First-principles data

rhombohedral Ni3AuBi8 (0001) (#148), 7.5 Å thick film
functional: HISS
remark: doubtful: it includes the strain energy of another functional's geometry
surface energy σ: 0.74 J m⁻²